According to DFT-LDA, cubic lanthanum titanium trioxide has a N(E) within ~0.2 eV of EF of 0.419 states/eV per atom.

According to DFT (PBE), TaTiGe2 (Pmm2) ((001) plane strained biaxially by +3.6%, remaining dimensions unchanged) has a N(E) within ~0.2 eV of EF of 0.489 states/eV per atom and a mean Fermi speed of 5.810 10⁵ m/s.

According to DFT (PBEsol), RuSi2 (Fm-3m) (in the unit cell of CoSi2) has a N(E) within ~0.2 eV of EF of 0.611 states/eV per atom.

At the DFT (PBEsol) level, PbSi3 (P-4m2) (in the unit cell of GeSi3) shows a N(E) within ~0.2 eV of EF of 0.081 states/eV per atom.

According to BLYP, CaBi2Pb (P4/mmm) has a N(E) within ~0.2 eV of EF of 0.607 states/eV per atom, a C11 of 39.93 GPa, a C12 of 32.25 GPa, a C13 of 30.06 GPa, a C33 of 48.79 GPa and a C44 of 9.96 GPa.

At the r2SCAN+SOC level, ThP2 (P4/nmm) (on the lattice of ThAs2) shows a N(E) within ~0.2 eV of EF of 0.368 states/eV per atom.

At the optB86b-vdW level, ordered W0.5Mo0.5N (Pmm2) (-2% isotropic strain within the (100) plane) shows a N(E) within ~0.2 eV of EF of 0.518 states/eV per atom, an E_strained − E_unstrained of 20.08 meV atom⁻¹ and an avg. in-plane stress (+ = tension) of -16.19 GPa.

At the DFT (PBEsol) level, fcc aluminum shows a N(E) within ~0.2 eV of EF of 0.383 states/eV per atom, a mean Fermi speed of 14.96 10⁵ m/s, a polycrystalline shear modulus in the Voigt-Reuss-Hill approximation of 34.89 GPa, a Hill-averaged Young's modulus of 91.77 GPa, a C11 of 121.9 GPa and a C12 of 63.07 GPa. In experiments on it, the shear modulus is 26 GPa (bulk), the Young's modulus is 70 GPa (fcc), the C11 is 108.2 GPa (fcc, single crystal, 298 K) and the C12 is 62 GPa (fcc, single crystal, 298 K).

According to rev-vdW-DF2, mercurous iodide (F-43m) has a N(E) within ~0.2 eV of EF of 0.829 states/eV per atom, a mean Fermi speed of 3.594 10⁵ m/s and a relative energy vs. the I4/mmm polymorph of 330.3 meV atom⁻¹.

At the DFT (PBE) level, CoFeAs2 (Pmn2_1) (-2.4% isotropic strain within the (001) plane) (remark: doubtful) shows a N(E) within ~0.2 eV of EF of 0.324 states/eV per atom.

At the DFT (PBEsol) level, Hf2Ta3C5 (I4/mmm) shows a N(E) within ~0.2 eV of EF of 0.281 states/eV per atom.

According to SCAN, Hf2N (P42/mnm) has a N(E) within ~0.2 eV of EF of 0.410 states/eV per atom.

At the DFT (PBE) level, V2O5 (I4/mmm) shows a N(E) within ~0.2 eV of EF of 0.303 states/eV per atom.

According to rVV10, Co3W3GeSi2 (P-62m) has a N(E) within ~0.2 eV of EF of 0.974 states/eV per atom.

According to SCAN, AlPtCoTi (P4mm) (in the unit cell of TiCoNiAl) has a N(E) within ~0.2 eV of EF of 0.943 states/eV per atom and a mean Fermi speed of 3.144 10⁵ m/s.

According to DFT (PBE), Nb5C2N3 (R-3m) ((0001) plane strained biaxially by +2.4%, remaining dimensions unchanged) has a N(E) within ~0.2 eV of EF of 0.451 states/eV per atom.